Calculated properties

crystal  method  remark  shortest bond from adsorbate I to surface Si [Å]  shortest bond from adsorbate Si to surface Ni [Å]  shortest bond from adsorbate Si to surface Si [Å]  Si-I bond length within the adsorbate [Å]
SiI2 adsorbed on Ni/Si-terminated NiSi(111)  rev-vdW-DF2  the surface itself rearranges; a bond is so stretched that an adsorbate may be little more than its pieces; some starts fell apart, so it may be short-lived  2.53  2.26  2.36  2.50